r²SCAN+rVV10 run on Bi2Ge0.75Mn0.25Te4 (R-3m, no. 166), random mixed crystal finished: net spin moment ms = 0.00 μB per atom, excess volume relative to Vegard's law = -0.2 %
DFT-r2SCAN run on Mg0.25Cu0.75WO4 (P2/c), random alloy (remark: The cell didn't keep the structure that is given, since it was strained by 6%, so its values are those of a distorted form) finished: net spin moment ms = 0.00 μB per atom, excess volume relative to Vegard's law = -0.1 %
r²SCAN+U run on VGaO3 (C2/c), random alloy finished: net spin moment ms = 0.00 μB per atom
r²SCAN+U run on LaTi0.125Sc0.875O3 (Pnma, no. 62), random mixed crystal finished: net spin moment ms = 0.00 μB per atom
DFT-r2SCAN run on Gd0.875Sc0.125AlO3 (Pnma), random alloy finished: net spin moment ms = 0.00 μB per atom